First-principles data

Crystal & Space group & Theory & ⟨d$_{NN}$⟩ (K site, 5-fold coordination) [angstrom] \\
\hline
ZnKSO$_4$F & C2/c, monoclinic & HSE06 & 2.665 \\